Computed values

Pt2IrCo2Gd in Imma, No. 74 / PBEsol / average bond length from Co to its 8 closest atoms 2.554 Å
ScHfRu2 in Immm / r2SCAN / density of electronic states g(E) within roughly 0.4 eV on either side of the Fermi level 0.503 states/eV per atom / frequency of the highest optical mode at Γ in the computed cell 272.1 cm^-1
Nd3SiN in Pm-3m / HSE06 (remark: doubtful: the cell isn't fully relaxed) / net spin moment 2.07 μ_B/atom
Nb2TiZrN2 in Pm, No. 6, with the lattice vectors of ZrTiMo2N2 / HISS / calculated energy gap 0.00 eV